DFT results

encounter complex for gas-phase conversion of SiH2I2 and Al(CH3)2Cl into SiHClI2 and AlH(CH3)2 by ligand exchange, singlet; PW6B95-D3(BJ)//ωB97X-D3(BJ) (remark: not checked against measurements); ΔH_298 with respect to the isolated reactants: -35.5 kJ/mol
encounter complex in the gas-phase protolytic reaction of W(OH)Cl4 with H2O yielding W(OH)2Cl3 and HCl, doublet; ωB97M-V//ωB97X-D3(BJ) (remark: not checked against measurements; strong spin-orbit coupling is left out); ΔH_298 with respect to the isolated reactants: -70.4 kJ/mol
product complex of the gas-phase protolysis Rh(EtCp)(CO)2 + PH3 → Rh(PH2)(CO)2 + EtCpH, singlet; EtCpH: 1-ethylcyclopentadiene; r²SCAN-D4//ωB97X-D3(BJ) (remark: not checked against measurements); ΔH_298 with respect to the isolated reactants: 31.2 kJ/mol
reactant complex of the gas-phase abstraction Ru(CH2CHCHCH2)(PhEt) + Br → Ru(cyclo[C(CH2CH2)CHCHCHCHCH])(CH2CHCHCH2) + HBr, doublet; PhEt: ethylbenzene; ωB97M-V//ωB97X-D3(BJ) (remark: not checked against measurements); ΔH_298 with respect to the isolated reactants: -117.5 kJ/mol
the reactant complex of the gas-phase protolysis WH2Cp2 + HBr → WHCp2Br + H2, singlet; PW6B95-D3(BJ)//ωB97X-D3(BJ) (remark: not checked against measurements); ΔH_298 with respect to the isolated reactants: -35.0 kJ/mol
product complex of the gas-phase protolysis Ru(C2H5)Cp(CO)2 + CH3SH → Ru(C2H5)(CH3S)(CO)2 + CpH, singlet; PBE0-D3(BJ)//ωB97X-D3(BJ) (remark: not checked against measurements); ΔH_298 with respect to the isolated reactants: 57.3 kJ/mol
product complex of the gas-phase abstraction Rh(Me-amd)(CO)2 + O → Rh(CH3NC(CH2)NCH3)(CO)2 + OH, triplet; Me-amd: N,N'-dimethylacetamidinate; ωB97M-V//ωB97X-D3(BJ) (remark: not checked against measurements); ΔH_298 with respect to the isolated reactants: -125.6 kJ/mol
product complex of the gas-phase protolysis Ru(Me-amd)2(CO)2 + (CH3)2NNH2 → Ru(CH3N(CH3)NH)(Me-amd)(CO)2 + HMe-amd, singlet; HMe-amd: N,N'-dimethylacetamidine, Me-amd: N,N'-dimethylacetamidinate; ωB97M-V//ωB97X-D3(BJ) (remark: not checked against measurements); ΔH_298 with respect to the isolated reactants: -31.2 kJ/mol
encounter complex for gas-phase conversion of CoCl2 and SiH(CH3)3 into CoHCl and SiCl(CH3)3 by ligand exchange, quartet; PBE0-D3(BJ)//ωB97X-D3(BJ) (remark: not checked against measurements); ΔH_298 with respect to the isolated reactants: -60.9 kJ/mol
intermediate of the gas-phase reaction CoCp2 + Si(OH)3(Si(OH)3) → Co(Si(OH)3)Cp + Si(OH)3(cyclo[CHCHCHCHCH]), doublet, whose only reacting bonds are the old Co-C and the new Co-Si; second reactant: a molecular model of an oxygen vacancy, which is an Si-Si bond; surface modeled: silica; ωB97M-V//ωB97X-D3(BJ) (remark: not checked against measurements); ΔH_298 with respect to the isolated reactants: 39.5 kJ/mol
the reactant complex of the gas-phase ligand exchange AlH(CH3)2 + Al(N(CH3)2)3 → AlH(N(CH3)2)(CH3) + Al(N(CH3)2)2(CH3), singlet; PBE0-D3(BJ)//ωB97X-D3(BJ) (remark: not checked against measurements); ΔH_298 with respect to the isolated reactants: -177.8 kJ/mol
reactant complex of the gas-phase ligand exchange BH(CH3)2 + BH3 → BH2CH3 + BH2CH3, singlet; PW6B95-D3(BJ)//ωB97X-D3(BJ) (remark: not checked against measurements); ΔH_298 with respect to the isolated reactants: -148.8 kJ/mol
product complex (PC) for the ligand exchange RhH2Cl(g) + AlH3(g) → RhH3(g) + AlH2Cl(g), singlet; ωB97M-V//ωB97X-D3(BJ) (remark: not checked against measurements); ΔH_298 with respect to the isolated reactants: -289.4 kJ/mol
the product complex of the gas-phase reaction Ru(C2H5)Cp(CO)2 + Si(OH)3(Si(OH)3) → Ru(Si(OH)3)Cp(CO)2 + Si(OH)3(CH2CH3), singlet; second reactant: a molecular model of an oxygen vacancy, which is an Si-Si bond; surface modeled: silica; ωB97M-V//ωB97X-D3(BJ) (remark: not checked against measurements); ΔH_298 with respect to the isolated reactants: -215.3 kJ/mol
encounter complex for gas-phase conversion of Ti(CH3)2I2 and Al(CH3)3 into Ti(CH3)3I and Al(CH3)2I by ligand exchange, singlet; PBE0-D3(BJ)//ωB97X-D3(BJ) (remark: not checked against measurements); ΔH_298 with respect to the isolated reactants: -31.2 kJ/mol
product complex of the gas-phase ligand exchange Nb(N(CH3)2)5 + Si2H6 → NbH(N(CH3)2)4 + CH3N(CH3)SiH2SiH3, singlet; PW6B95-D3(BJ)//ωB97X-D3(BJ) (remark: not checked against measurements); ΔH_298 with respect to the isolated reactants: -11.5 kJ/mol